We ran r2SCAN on HSE06 geometries on V$_\text{O}$-Mg$_\text{Hf}$ in monoclinic HfO$_{2}$ (charge +1, spin 1/2, on the O site with 3 Hf at a mean 2.08 Å, about C1 symmetry, nucleus: Hf with 7 O at 2.04 to 2.28 Å, 2.28 Å from the atom with the most spin) (remark: this charge is never the stable one; the isotropic part lacks core polarization) and found that its isotropic component of the ¹⁷⁷Hf hyperfine tensor is -15.8 MHz and its axial hyperfine constant b of hafnium-177 with A∥ = a + 2b is -0.29 MHz.